First-principles data

| Compound | System | Theory | ⁶⁹Ga quadrupole coupling constant [MHz] | Asymmetry parameter of the electric-field-gradient (EFG) tensor | net unpaired spin inside the atomic Voronoi polyhedron [electrons] | PAW-sphere s spin population of the atom [electrons] | Spin-up minus spin-down p occupation in the atom's PAW sphere [electrons] |
|---|---|---|---|---|---|---|---|
| gallium nitride (GaN) | (Al_{Ga}–Mn_{Ga}) defect complex, charge +1, spin 3/2, about C1 symmetry, nucleus: Ga with 4 N at 1.93 to 2.00 Å, 3.22 Å from the atom with the most spin | HSE06 | 15.4 | 0.25 | 0.011 | 0.005 | 0.008 |